Simulation summary

- [Pd(CH3N5)(OH)(H2O)2]⁺(aq) + CH2N5⁻(aq) ⇌ [Pd(CH2N5)(CH3N5)(OH)(H2O)](aq) + H2O, ligand, in any protonation state: 5-aminotetrazolate: r²SCAN-D4/SMD//B3LYP-D4 with 12 explicit outer waters (remark: the same calculation in ωB97M-V/SMD missed its lab check; the method's mean absolute error on like measurements is 2.9 log units) log10 of the binding constant at 25 °C 9.4
- polar Pca2₁ phase of HfO2 with 6.25 cat.% Ho and compensating vacancies on 1.56% of O sites, no applied stress, one quasirandom Hf30Ho2O63 supercell, single-domain homogeneous reversal, Pbcm-mediated, O crossing from one side of the cation planes to the other: PBEsol (remark: the same calculation in r2SCAN+rVV10 missed its lab check; real films switch at far lower fields) intrinsic coercive field from the path's steepest slope (forward) 19.0 MV/cm, intrinsic coercive field from the path's steepest slope (backward) 18.4 MV/cm
- amorphous phase of InGaZnO4, reaction Zn-O + H2 → Zn-H + H-O of one molecule with one Zn-O bond, at one 1.99 Å bond picked for a low product, with the attacked Zn bonded to 4 O, and the leaving O to 1 Ga, 1 Zn and 1 In at angles of 100° and 116° to the bond, with the molecule beside it, before it reacts: r²SCAN+rVV10 (remark: a learned potential made the glass; other bonds change too) distance from the attacked Zn to the leaving O 2.09 Å, distance from the attacked Zn to the molecule's attacking H 2.81 Å, distance from the molecule's attacking H to the transferred H 0.76 Å, distance from the leaving O to the transferred H 3.21 Å
- HfO2 (Pca21), Sc on Hf's site next to Ta on Hf's site, charge -1, spin 1/2, about C1 symmetry, nucleus: Sc with 7 O at 2.12 to 2.34 Å, part of the defect, 3.67 Å from the atom with the most spin: r²SCAN on HSE06 geometries (remark: not checked against measurements; the electron may be partly the host's own) quadrupole coupling eQVzz/h of ⁴⁵Sc 11.1 MHz